Relaxed structures from a DFT study of the aqueous cleavage of the Si-O bond of Si(OH)F2-OSiH3 (a cluster model of SiO2) by H3PO4; 2 further explicit waters

They can include metastable forms and fragments. Learned potentials proposed many of the starting structures.

The reactants' complex (2 F, 11 H, 8 O, 1 P and 2 Si atoms, singlet), relaxed in B3LYP-D4 in a continuum of water:
24
pbc="F F F"
O -0.74 -3.231 0.768
Si -1.151 -2.875 -0.736
F 0.122 -2.802 -1.707
F -1.965 -4.14 -1.282
O -2.06 -1.581 -0.95
Si -2.341 0.038 -1.128
O 0.082 1.166 2.114
P 0.744 -0.163 1.66
O 2.284 0.086 1.962
O 0.596 -0.35 0.11
O 0.17 -1.347 2.348
O 0.622 3.199 0.671
O 1.472 1.583 -1.418
H -0.396 -2.528 1.396
H -2.32 0.693 0.196
H -3.685 0.171 -1.735
H -1.325 0.632 -2.024
H 0.314 2.014 1.571
H 2.877 -0.643 1.706
H 0.97 0.37 -0.491
H 1.344 3.744 1.023
H 0.985 2.77 -0.138
H 0.987 1.634 -2.259
H 2.413 1.561 -1.658

The products' complex (2 F, 11 H, 8 O, 1 P and 2 Si atoms, singlet), relaxed in B3LYP-D4 in a continuum of water:
24
pbc="F F F"
O 0.912 0.147 -2.451
Si 1.856 0.676 -1.287
F 1.406 2.108 -0.747
F 3.315 0.913 -1.881
O -1.061 0.977 1.327
Si -1.755 2.197 0.432
O 1.154 -1.828 1.772
P 2.049 -0.566 1.541
O 1.961 -0.337 -0.034
O 1.364 0.687 2.182
O 3.426 -0.755 2.018
O -1.214 -1.605 0.696
O -1.088 -1.515 -2.025
H 0.143 -0.477 -2.296
H -1.037 3.437 0.797
H -1.622 1.918 -1.018
H -3.193 2.324 0.771
H 0.227 -1.801 1.363
H -1.21 -1.661 -0.293
H -1.255 0.027 1.098
H -1.93 -2.181 1.008
H 0.407 0.866 1.89
H -1.922 -1.184 -2.399
H -0.934 -2.369 -2.463

An intermediate (2 F, 11 H, 8 O, 1 P and 2 Si atoms, singlet), relaxed in B3LYP-D4 in a continuum of water:
24
pbc="F F F"
O -0.034 -1.429 -2.055
Si -1.042 -0.783 -0.898
F -2.318 -0.618 -2.008
F -1.968 -1.749 0.029
O -1.047 0.856 -0.573
Si -1.992 2.087 -1.197
O 1.54 -0.768 2.51
P 1.368 -0.287 1.055
O 0.974 1.233 1.076
O 2.756 -0.487 0.417
O 0.283 -1.042 0.306
O -0.42 -0.453 4.097
O 2.651 -0.971 -2.038
H -0.429 -1.494 -2.938
H -1.508 3.317 -0.53
H -3.418 1.868 -0.872
H -1.8 2.201 -2.66
H 0.739 -0.623 3.149
H 0.182 1.371 0.484
H 2.76 -0.656 -0.625
H -0.546 0.48 4.337
H -1.25 -0.714 3.664
H 2.835 -0.188 -2.581
H 1.682 -1.152 -2.147

An intermediate (2 F, 11 H, 8 O, 1 P and 2 Si atoms, singlet), relaxed in B3LYP-D4 in a continuum of water:
24
pbc="F F F"
O -0.131 2.112 -0.607
Si 0.743 0.814 -1.148
F 2.354 0.769 -1.339
F 0.519 1.178 -2.758
O 1.069 0.496 0.667
Si 0.657 1.453 2.012
O -1.701 -1.26 0.493
P -0.723 -1.848 -0.559
O -1.681 -2.475 -1.655
O 0.228 -2.825 0.022
O -0.012 -0.664 -1.299
O 2.356 -1.587 1.114
O -2.779 1.013 0.03
H -0.411 2.747 -1.285
H -0.808 1.525 2.145
H 1.249 0.721 3.153
H 1.267 2.789 1.879
H -2.184 -0.378 0.277
H -1.232 -2.963 -2.368
H 1.692 -2.214 0.725
H 1.68 -0.351 0.868
H 3.156 -1.669 0.571
H -2.004 1.582 -0.148
H -3.304 1.035 -0.787
